Computed values

Ag1 Br8 Hg2 Tl2 (space group #12) was studied in r2SCAN+rVV10, where its imaginary part of the interband dielectric function at 0.5 eV equals 0.00, its imaginary part of the interband dielectric function at 0.75 eV equals 0.00, its imaginary part of the interband dielectric function at 1 eV equals 0.15, its imaginary part of the interband dielectric function at 1.25 eV equals 2.4, its imaginary part of the interband dielectric function at 1.5 eV equals 1.6 and its imaginary part of the interband dielectric function at 2 eV equals 1.1.